Simulation summary

Calculations on Mg2KRbSb2 in P4mm, No. 99 with vdW-DF2 (remark: doubtful) yield a hole effective mass (harmonic mean over directions) of 0.552 mₑ.
With r2SCAN+D3(BJ)-ATM, we obtain for CdAgCsO2 in C2/m, No. 12 (remark: doubtful) a hole effective mass (harmonic mean over directions) of 1.555 mₑ.
With HSE06+D3(BJ), we obtain for ScBiSb2Se2Te4 in Pm a hole effective mass (harmonic mean over directions) of 0.161 mₑ, a maximum zone-centre vibrational frequency of the computational cell of 246.7 cm⁻¹ and an energy relative to the composition-weighted average of ScSb3Se2Te4 and ScBi3Se2Te4 in their Pm forms of -1.869 meV per atom.
With DFT-PBEsol, we obtain for NaAlO2 (sodium aluminate) in P6_3/mmc, No. 194 (remark: doubtful) a hole effective mass (harmonic mean over directions) of 1.030 mₑ.